DFT results

## zirconium orthosilicate (ZrSiO4) in I4_1/amd, W(Zr), chemical potentials referenced to the elemental phases
DFT-HSE06 results
remark: a hybrid suits this metal reservoir poorly; not checked against measurements
formation energy with the Fermi level at midgap: 6.59 eV
favoured charge state with the Fermi energy at the middle of the band gap: 1 e
ΔEf(q = +2) with the Fermi energy at the VBM: 0.82 eV
ΔEf(q = +1) with the Fermi energy at the VBM: 3.36 eV
ΔEf(q = 0) with the Fermi energy at the VBM: 7.33 eV
ΔEf(q = -1) with the Fermi energy at the VBM: 12.64 eV

## Ga7AlAs8 in F-43m, P(Al), atomically ordered alloy, each species in equilibrium with its pure elemental phase
rev-vdW-DF2 with HSE06 band edges results
remark: not checked against measurements
formation energy with the Fermi level at midgap: 2.67 eV
favoured charge state with the Fermi energy at the middle of the band gap: 1 e